First-principles data

PBE predicts that rhombohedral Cu1 In1 S1 Se1 (#160) (remark: without LO-TO splitting) has a highest zone-center phonon of 318 cm-1. LDA predicts that neutral V_Se (site 1 of 2) in rhombohedral Cd5 S3 Se2 (#160) (30-site supercell) has a computed widest gap near the Fermi level of 0.854 eV and a computed gap between filled and empty levels of 0.854 eV. r2SCAN gives an ultrathin sheet of Hf2 Pt1 S8 Zr1 (remark: doubtful: it includes the strain energy of another functional's geometry) an energy of mixing from HfZrS4 and HfPtS4 as such sheets of 36.50 meV/atom. PBEsol predicts that C40 TaSi₂ has a density of states within about 0.4 eV of the Fermi level of 0.300 states/eV per atom.